Computed values

ZnBi2O6 (Pmn21), +2.4% uniaxial strain along [010], other dimensions held; GGA-PBE; mean distance to the nearest neighbour 2.095 Å; shortest distance from Bi to its first shell of neighbours 2.121 Å; longest distance from Bi to its first shell of neighbours 2.236 Å
monoclinic BeCd$_2$ZnSe$_4$ (Pm, monoclinic); GGA-PBEsol (remark: doubtful: it includes the strain energy of another functional's geometry); energy of formation -0.49 eV/atom
Ta3WC2N2 (Cm); GGA-PBE; lattice constant a 12.61 Å; lattice constant b 2.971 Å; lattice constant c 5.149 Å; density 14.68 g/cm³; mean distance to the nearest neighbour 2.218 Å; β of the conventional cell 114.0 °
monoclinic MgZnW$_2$O$_8$ (P2, monoclinic), +0.5% uniaxial strain along [001]; GGA-PBEsol; mean electron mass 1.81 m_e
tetragonal FeNi$_2$Ge (P4/mmm, tetragonal), +1% biaxial strain in the (001) plane; r²SCAN (remark: not the ground state); calculated band gap 0.00 eV
trigonal GeSSe (P3m1, trigonal), +1% uniaxial strain along [1-100], other dimensions held; PBE+D3(BJ) (remark: without LO-TO splitting); top optical phonon 347 cm-1
IrCoSi4 (R-3m); SevenNet-l3i5 (machine-learned potential) (remark: without LO-TO splitting); top optical phonon 368 cm-1
monoclinic Ti$_3$CN$_2$ (C2/m, monoclinic), Immm order; LDA; density of states within about 0.4 eV of the Fermi level 0.356 states/eV per atom
BiSb3Te6 (R3m); LDA; volume 31.8 Å³/atom
AlYO3 (P3m1), -1% biaxial strain in the (0001) plane; HSE06@PBE; calculated band gap 4.70 eV
Co3Ni3P2As4 (Cm); MACE-MPA-0 (machine-learned potential); bulk modulus 148 GPa
orthorhombic Ag$_2$IBr (Imma, orthorhombic); GGA-PBE; energy of formation -0.33 eV/atom
tetragonal Hg$_2$B (P4$_2$/mnm, tetragonal); PET-MAD-S 1.6 (machine-learned potential) (remark: without LO-TO splitting); top optical phonon 502 cm-1
tetragonal TaVSe$_5$ (I4mm, tetragonal), at 4 GPa; GGA-PBEsol; lattice constant a 6.591 Å; lattice constant c 10.54 Å; density 4.548 g/cm³; mean distance to the nearest neighbour 2.276 Å; shortest distance from Ta to its first shell of neighbours 2.304 Å; longest distance from Ta to its first shell of neighbours 2.416 Å
trigonal cadmium tin diphosphide (P3m1, trigonal), at 3 GPa; r²SCAN; density of states within about 0.2 eV of the Fermi level 0.104 states/eV per atom
orthorhombic Cd$_2$SeS (Pmn2$_1$, orthorhombic), +1.5% biaxial strain in the (001) plane; GGA-PBE; lowest optical phonon at the zone centre (negative if imaginary) 38.42 cm⁻¹
MnP-type nickel monosilicide (Pnma, orthorhombic), at 6 GPa; GGA-PBEsol; density of states within about 0.2 eV of the Fermi level 0.241 states/eV per atom
monoclinic In$_3$AgSn (Cm, monoclinic); GGA-PBEsol; density of states within about 0.2 eV of the Fermi level 0.414 states/eV per atom
cristobalite-type boron arsenate; MACE-MPA-0 (machine-learned potential); shear modulus (Hill average) 41.08 GPa; Young's modulus (Hill average) 95.22 GPa; elastic constant C11 104.3 GPa; elastic constant C12 -15.12 GPa; elastic constant C13 38.35 GPa; elastic constant C33 108.8 GPa
SrBaZr2O6 (P4/mmm), +1.5% uniaxial strain along [100]; GGA-PBEsol; calculated band gap 3.15 eV
monoclinic NbTi$_3$O$_8$ (C2/m, monoclinic), -2.4% biaxial strain in the (100) plane; BLYP (remark: doubtful: the average over energy may be far from the value at the Fermi level itself, and can even change the other way); density of states within about 0.4 eV of the Fermi level 0.338 states/eV per atom
orthorhombic VTi$_3$O$_8$ (C222, orthorhombic); GGA-PBE; density 3.884 g/cm³; mean distance to the nearest neighbour 1.932 Å; lattice constant a 5.360 Å; lattice constant b 9.598 Å; lattice constant c 5.361 Å; mean distance from the V site to its 6 nearest neighbours 1.930 Å
tetragonal K$_2$MgCrF$_6$ (I4/mmm, tetragonal), at 2.5 GPa; GGA-PBE; change in volume -4.218 %
monoclinic LiSb$_3$S$_8$ (P2$_1$/c, monoclinic), at 3 GPa; PET-OMat-S (machine-learned potential); volume 21.5 Å³/atom
tetragonal Sr$_2$TiSnO$_6$ (I4/m, tetragonal), +3% uniaxial strain along [110]; rigid-ion Morse (force field) (remark: doubtful); energy relative to the unstrained cell 6.407 meV/atom; uniaxial stress, positive in tension 5.166 GPa
monoclinic Ga$_3$PAs$_2$ (Cm, monoclinic); GLLB-SC; hole mass (harmonic mean over directions) 0.155 m_e
4H-SiC (P63mc), +1% uniaxial strain along [0001]; GGA-PBEsol; mean electron mass 0.35 m_e; vs measured: unstrained SiC (4H, P63mc): electron mass = 0.36 m_e (conductivity)
cubic KNaGeF$_6$ (F$\bar{4}$3m, cubic), -0.5% biaxial strain in the (001) plane; HSE06@PBE; calculated band gap 8.05 eV
cubic zirconium(III) nitride (Fm$\bar{3}$m, cubic), on the lattice of TiN; GGA-PBE; elastic constant C44 124.5 GPa; Poisson's ratio (Hill average) 0.329; longitudinal speed of sound in a polycrystal 10.20 km/s; transverse speed of sound in a polycrystal 5.151 km/s; elastic Debye temperature 808.8 K; vs measured: unstrained ZrN (B1, Fm-3m): Debye temperature = 515 K (calorimetric, computed per mole of metal atoms, not per mole of all atoms, low-temperature specific heat)
tetragonal MnFe$_2$PdNi$_8$ (P4mm, tetragonal); vdW-DF-cx; net moment 1.19 μB/atom
V2N (R-3m); PET-OMAD-S (machine-learned potential); volume 10.3 Å³/atom
rhombohedral GaAlN$_2$ (R3m, rhombohedral), R3m order with 12% unlike pairs; r²SCAN+rVV10 (remark: doubtful: it includes the strain energy of another functional's geometry); energy of formation -1.18 eV/atom